Computed values

DFT-r2SCAN gives the (21-31) surface of Be2SiO4 (space group R-3) an ionization potential of 7.73 eV.
r2SCANh predicts that NaAgGa2O4 (space group I-4, No. 82) has a cell volume per atom of 13.2 Å^3/atom.
DFT-PBEsol gives Zr6Sn2O(201) (space group P4/mnc, No. 128) an E_vac − E_F of 3.75 eV.
DFT-HSE06 gives AlPO4 (space group I-4) a calculated direct gap E_g^dir of 7.81 eV.
r2SCAN+D4 gives BiCdO2Cl (space group P2_1/m, No. 11) a bulk modulus B of 55 GPa.
DFT-HSE06 gives MgZn4Te5 (space group I-4) a ΔH_f of -0.70 eV/atom.
DFT-r2SCAN gives ordered Cd0.75Zn0.25S (space group I-42m, No. 121) a bulk modulus B of 65 GPa.
DFT-r2SCAN predicts that YCo4Ge6 (space group I-42m, No. 121) has a ρ of 7.64 g/cc, a signed distance to the hull of all other phases (positive above) of 18 meV per atom, a cohesive energy (E_coh) of 4.48 eV/atom and a N(E_F) of 0.40 per eV per atom.
r2SCAN with independent particles and HSE06's gap, at 589 nm gives ordered Sc0.5Al0.5N (space group Pna2_1, No. 33) a birefringence at 589 nm (if below the direct band gap) of 0.040 and a refractive index at 589 nm (for photon energies below the direct gap) of 2.30.
DFT-HSE06 gives Na2Sb4O11 (space group R-3c, No. 167) a calculated E_g of 2.94 eV.
DFT-r2SCAN predicts that Tb2RhIr (space group Fm-3m, No. 225) has a ΔH_f of -0.93 eV/atom.
DFT-r2SCAN gives LaFeGe3(213) (space group I4mm, No. 107) a surface energy γ of 1.10 J m-2.